First-principles data

Calculations on a Sb-for-Ga substitution (Sb_Ga) in IGZO (R3m) (ordered structure, neutral charge state, defect concentration 1×10²⁰ cm⁻³) with HSE06 (partly with r2SCAN force constants) + T-matrix and Boltzmann transport (remark: the same calculation in r2SCAN missed its lab check; the real, disordered material conducts heat much less well) yield an average phonon-defect scattering rate at 0.5 THz of 0.064 ns⁻¹, an average phonon-defect scattering rate at 1 THz of 2.2 ns⁻¹, an average phonon-defect scattering rate at 1.5 THz of 130 ns⁻¹, an average phonon-defect scattering rate at 2 THz of 56 ns⁻¹, an average phonon-defect scattering rate at 3 THz of 59 ns⁻¹ and an average phonon-defect scattering rate at 4 THz of 64 ns⁻¹.
Calculations on an As-for-N substitution (As_N) in wurtzite aluminium nitride (P6_3mc) (1 × 10²⁰ neutral defects per cubic centimeter) with HSE06 (partly with r2SCAN force constants) + T-matrix and Boltzmann transport (remark: the same calculation in r2SCAN missed its lab check) yield an average phonon-defect scattering rate at 2 THz of 1.6 ns⁻¹, an average phonon-defect scattering rate at 3 THz of 23 ns⁻¹, an average phonon-defect scattering rate at 4 THz of 390 ns⁻¹, an average phonon-defect scattering rate at 6 THz of 97 ns⁻¹, an average phonon-defect scattering rate at 8 THz of 110 ns⁻¹ and an average phonon-defect scattering rate at 12 THz of 120 ns⁻¹.
With r2SCAN + T-matrix and Boltzmann transport, we obtain for a Ce-for-Al substitution (Ce_Al) in alpha-aluminum(III) oxide (charge +1, defect conc. 1E20 cm-3, w/o free-carrier scattering) (remark: this method missed its lab check on dopants that give free carriers; the defect's scattering is probably a little low) an average phonon-defect scattering rate at 2 THz of 4.0 ns⁻¹, an average phonon-defect scattering rate at 3 THz of 260 ns⁻¹, an average phonon-defect scattering rate at 4 THz of 390 ns⁻¹, an average phonon-defect scattering rate at 6 THz of 130 ns⁻¹, an average phonon-defect scattering rate at 8 THz of 150 ns⁻¹ and an average phonon-defect scattering rate at 12 THz of 190 ns⁻¹.
With r2SCAN + T-matrix and Boltzmann transport, we obtain for Ge on Si's site in 3C-SiC (F-43m) (neutral, 1e20 defects/cm³) (remark: this method missed its lab check) an average phonon-defect scattering rate at 2 THz of 0.20 ns⁻¹, an average phonon-defect scattering rate at 3 THz of 1.4 ns⁻¹, an average phonon-defect scattering rate at 4 THz of 7.1 ns⁻¹, an average phonon-defect scattering rate at 6 THz of 180 ns⁻¹, an average phonon-defect scattering rate at 8 THz of 110 ns⁻¹ and an average phonon-defect scattering rate at 12 THz of 51 ns⁻¹.
Calculations on Sn on Ge's site in diamond-cubic Ge (Fd-3m) (neutral, 1e20 defects/cm³) with PBEsol (partly with r2SCAN force constants) + T-matrix and Boltzmann transport (remark: the same calculation in r2SCAN missed its lab check; the host's gap nearly or wholly closes in this functional) yield an average phonon-defect scattering rate at 0.5 THz of 0.0086 ns⁻¹, an average phonon-defect scattering rate at 1 THz of 0.22 ns⁻¹, an average phonon-defect scattering rate at 1.5 THz of 6.7 ns⁻¹, an average phonon-defect scattering rate at 2 THz of 41 ns⁻¹, an average phonon-defect scattering rate at 3 THz of 21 ns⁻¹ and an average phonon-defect scattering rate at 4 THz of 2.3 ns⁻¹.
With r2SCAN + T-matrix and Boltzmann transport, we obtain for Ag on In's site in zinc-blende InP (F-43m) (charge -2, no free-carrier scattering, 1e20 defects/cm³) (remark: this method missed its lab check on dopants that give free carriers; the defect's scattering is probably a little low; the change in the bonds probably reaches beyond the atoms calculated) an average phonon-defect scattering rate at 0.5 THz of 0.029 ns⁻¹, an average phonon-defect scattering rate at 1 THz of 0.83 ns⁻¹, an average phonon-defect scattering rate at 1.5 THz of 24 ns⁻¹, an average phonon-defect scattering rate at 2 THz of 46 ns⁻¹ and an average phonon-defect scattering rate at 3 THz of 38 ns⁻¹.
With PBEsol (partly with r2SCAN force constants) + T-matrix and Boltzmann transport, we obtain for a Cl-for-As substitution (Cl_As) in zinc-blende gallium monoarsenide (neutral charge state, relaxed off-site Cl, defect density 1e20 cm^-3) (remark: the same calculation in r2SCAN missed its lab check; rough, as an atom is too loosely held to be harmonic) an average phonon-defect scattering rate at 0.5 THz of 0.91 ns⁻¹, an average phonon-defect scattering rate at 1 THz of 72 ns⁻¹, an average phonon-defect scattering rate at 1.5 THz of 130 ns⁻¹, an average phonon-defect scattering rate at 2 THz of 83 ns⁻¹, an average phonon-defect scattering rate at 3 THz of 71 ns⁻¹ and an average phonon-defect scattering rate at 4 THz of 160 ns⁻¹.
Calculations on an As-for-O substitution (As_O) in magnesium monoxide (Fm-3m) (charge state q = 0, spin S = 1/2, defect density 1×10²⁰ cm⁻³) with r2SCAN + T-matrix and Boltzmann transport (remark: this method missed its lab check; leaves out scattering by the defect's spin or reorientation) yield an average phonon-defect scattering rate at 2 THz of 2.6 ns⁻¹, an average phonon-defect scattering rate at 3 THz of 19 ns⁻¹, an average phonon-defect scattering rate at 4 THz of 110 ns⁻¹, an average phonon-defect scattering rate at 6 THz of 290 ns⁻¹, an average phonon-defect scattering rate at 8 THz of 200 ns⁻¹ and an average phonon-defect scattering rate at 12 THz of 280 ns⁻¹.
Calculations on a Hf-for-Ga substitution (Hf_Ga) in α-gallium sesquioxide (charge +1, defect conc. 1E20 cm-3, w/o free-carrier scattering) with PBEsol (partly with r2SCAN force constants) + T-matrix and Boltzmann transport (remark: the same calculation in r2SCAN missed its lab check on dopants that give free carriers; the defect's scattering is probably a little low) yield an average phonon-defect scattering rate at 1.5 THz of 1.5 ns⁻¹, an average phonon-defect scattering rate at 2 THz of 8.0 ns⁻¹, an average phonon-defect scattering rate at 3 THz of 160 ns⁻¹, an average phonon-defect scattering rate at 4 THz of 68 ns⁻¹, an average phonon-defect scattering rate at 6 THz of 58 ns⁻¹ and an average phonon-defect scattering rate at 8 THz of 110 ns⁻¹.
Calculations on an interstitial Fe atom (Fe_i) in diamond (carbon) (1 × 10²⁰ cm⁻³ defects in the +1 charge state, 1 unpaired electron each, excluding scattering by free carriers) with PBEsol (partly with r2SCAN force constants) + T-matrix and Boltzmann transport (remark: the same calculation in r2SCAN missed its lab check on dopants that give free carriers; leaves out scattering by the defect's spin or reorientation; from a small supercell, whose images affect the defect strongly) yield an average phonon-defect scattering rate at 4 THz of 3.3 ns⁻¹, an average phonon-defect scattering rate at 6 THz of 38 ns⁻¹, an average phonon-defect scattering rate at 8 THz of 480 ns⁻¹, an average phonon-defect scattering rate at 12 THz of 180 ns⁻¹, an average phonon-defect scattering rate at 16 THz of 220 ns⁻¹ and an average phonon-defect scattering rate at 24 THz of 200 ns⁻¹.
With PBEsol (partly with r2SCAN force constants) + T-matrix and Boltzmann transport, we obtain for an Y-for-B substitution (Y_B) in cubic boron monoarsenide (F-43m) (uncharged, Y shifted off its lattice site, akin to an interstitial next to a vacancy, 1E20 defects per cm³) (remark: the same calculation in r2SCAN missed its lab check; from a small supercell, whose images affect the defect strongly) an average phonon-defect scattering rate at 1.5 THz of 1.9 ns⁻¹, an average phonon-defect scattering rate at 2 THz of 14 ns⁻¹, an average phonon-defect scattering rate at 3 THz of 100 ns⁻¹, an average phonon-defect scattering rate at 4 THz of 140 ns⁻¹, an average phonon-defect scattering rate at 6 THz of 91 ns⁻¹ and an average phonon-defect scattering rate at 8 THz of 94 ns⁻¹.
With HSE06 (partly with r2SCAN force constants) + T-matrix and Boltzmann transport, we obtain for an interstitial H atom (H_i) in β-trisilicon tetranitride (charge -1, defect conc. 1E20 cm-3, w/o free-carrier scattering) (remark: the same calculation in r2SCAN missed its lab check on dopants that give free carriers; the defect's scattering is probably a little low; this method makes the pure crystal's conductivity far too high) an average phonon-defect scattering rate at 2 THz of 0.30 ns⁻¹, an average phonon-defect scattering rate at 3 THz of 2.9 ns⁻¹, an average phonon-defect scattering rate at 4 THz of 4.6 ns⁻¹, an average phonon-defect scattering rate at 6 THz of 34 ns⁻¹, an average phonon-defect scattering rate at 8 THz of 66 ns⁻¹ and an average phonon-defect scattering rate at 12 THz of 80 ns⁻¹.
With r2SCAN + T-matrix and Boltzmann transport, we obtain for a P-for-Sn substitution (P_Sn) in rutile tin(IV) oxide (charge +1, defect conc. 1E20 cm-3, w/o free-carrier scattering) (remark: this method missed its lab check on dopants that give free carriers; the defect's scattering is probably a little low) an average phonon-defect scattering rate at 1.5 THz of 0.95 ns⁻¹, an average phonon-defect scattering rate at 2 THz of 3.1 ns⁻¹, an average phonon-defect scattering rate at 3 THz of 31 ns⁻¹, an average phonon-defect scattering rate at 4 THz of 67 ns⁻¹, an average phonon-defect scattering rate at 6 THz of 100 ns⁻¹ and an average phonon-defect scattering rate at 8 THz of 120 ns⁻¹.
With HSE06 (partly with r2SCAN force constants) + T-matrix and Boltzmann transport, we obtain for Zn on Si's site in diamond cubic Si (Fd-3m) (neutral, 2 unpaired electrons, 1e20 defects/cm³) (remark: the same calculation in r2SCAN missed its lab check; leaves out scattering by the defect's spin or reorientation; rough, as its electronic state depends on the k-points) an average phonon-defect scattering rate at 1 THz of 0.40 ns⁻¹, an average phonon-defect scattering rate at 1.5 THz of 2.6 ns⁻¹, an average phonon-defect scattering rate at 2 THz of 14 ns⁻¹, an average phonon-defect scattering rate at 3 THz of 330 ns⁻¹, an average phonon-defect scattering rate at 4 THz of 150 ns⁻¹ and an average phonon-defect scattering rate at 6 THz of 130 ns⁻¹.
Calculations on an interstitial H atom (H_i) in zinc-blende indium monoarsenide (charge +1, defect conc. 1E20 cm-3, w/o free-carrier scattering) with HSE06 (partly with r2SCAN force constants) + T-matrix and Boltzmann transport (remark: the same calculation in r2SCAN missed its lab check on dopants that give free carriers; the defect's scattering is probably a little low; rough, as an atom is too loosely held to be harmonic) yield an average phonon-defect scattering rate at 0.5 THz of 0.25 ns⁻¹, an average phonon-defect scattering rate at 1 THz of 17 ns⁻¹, an average phonon-defect scattering rate at 1.5 THz of 48 ns⁻¹ and an average phonon-defect scattering rate at 2 THz of 29 ns⁻¹.
With PBEsol (partly with r2SCAN force constants) + T-matrix and Boltzmann transport, we obtain for Cr on Si's site in zinc-blende GeSi (F-43m) (ordered model, neutral, 2 unpaired electrons, 1e20 defects/cm³) (remark: the same calculation in r2SCAN missed its lab check; leaves out scattering by the defect's spin or reorientation; from a small supercell, whose images affect the defect strongly; the real, disordered material conducts heat much less well) an average phonon-defect scattering rate at 0.5 THz of 0.041 ns⁻¹, an average phonon-defect scattering rate at 1 THz of 0.78 ns⁻¹, an average phonon-defect scattering rate at 1.5 THz of 6.1 ns⁻¹, an average phonon-defect scattering rate at 2 THz of 130 ns⁻¹, an average phonon-defect scattering rate at 3 THz of 81 ns⁻¹ and an average phonon-defect scattering rate at 4 THz of 73 ns⁻¹.
Calculations on a Ta-for-B substitution (Ta_B) in c-boron monophosphide (off-centre Ta configuration, q = +2, n_def = 1 × 10^20 cm^-3, phonon–electron scattering omitted) with r2SCAN + T-matrix and Boltzmann transport (remark: this method missed its lab check on dopants that give free carriers) yield an average phonon-defect scattering rate at 1.5 THz of 1.7 ns⁻¹, an average phonon-defect scattering rate at 2 THz of 8.4 ns⁻¹, an average phonon-defect scattering rate at 3 THz of 500 ns⁻¹, an average phonon-defect scattering rate at 4 THz of 360 ns⁻¹, an average phonon-defect scattering rate at 6 THz of 100 ns⁻¹ and an average phonon-defect scattering rate at 8 THz of 170 ns⁻¹.
Calculations on a vacancy on As's site in cubic aluminium arsenide (charge +1, defect conc. 1E20 cm-3, w/o free-carrier scattering) with r2SCAN + T-matrix and Boltzmann transport (remark: this method missed its lab check on dopants that give free carriers; the defect's scattering is probably a little low; a lower structure may have been missed; this charge state may not be the stable one; rough, as an atom is too loosely held to be harmonic) yield an average phonon-defect scattering rate at 0.5 THz of 0.37 ns⁻¹, an average phonon-defect scattering rate at 1 THz of 15 ns⁻¹, an average phonon-defect scattering rate at 1.5 THz of 410 ns⁻¹, an average phonon-defect scattering rate at 2 THz of 55 ns⁻¹, an average phonon-defect scattering rate at 3 THz of 72 ns⁻¹ and an average phonon-defect scattering rate at 4 THz of 97 ns⁻¹.
Calculations on a Mg-for-Ga substitution (Mg_Ga) in zinc-blende gallium(III) antimonide (charge -1, defect conc. 1E20 cm-3, w/o free-carrier scattering) with PBEsol (partly with r2SCAN force constants) + T-matrix and Boltzmann transport (remark: the same calculation in r2SCAN missed its lab check on dopants that give free carriers; the defect's scattering is probably a little low; the host's gap nearly or wholly closes in this functional) yield an average phonon-defect scattering rate at 0.5 THz of 0.12 ns⁻¹, an average phonon-defect scattering rate at 1 THz of 4.7 ns⁻¹, an average phonon-defect scattering rate at 1.5 THz of 50 ns⁻¹, an average phonon-defect scattering rate at 2 THz of 27 ns⁻¹ and an average phonon-defect scattering rate at 3 THz of 4.7 ns⁻¹.
With HSE06 (partly with r2SCAN force constants) + T-matrix and Boltzmann transport, we obtain for a vacancy on Zr's site in m-zirconium(IV) oxide (charge -4, defect conc. 1E20 cm-3, w/o free-carrier scattering) (remark: the same calculation in r2SCAN missed its lab check on dopants that give free carriers; the defect's scattering is probably a little low; the change in the bonds probably reaches beyond the atoms calculated; the host's anharmonic force constants fit less well than usual; a lower structure may have been missed; this charge state may not be the stable one) an average phonon-defect scattering rate at 1.5 THz of 34 ns⁻¹, an average phonon-defect scattering rate at 2 THz of 160 ns⁻¹, an average phonon-defect scattering rate at 3 THz of 240 ns⁻¹, an average phonon-defect scattering rate at 4 THz of 220 ns⁻¹, an average phonon-defect scattering rate at 6 THz of 220 ns⁻¹ and an average phonon-defect scattering rate at 8 THz of 220 ns⁻¹.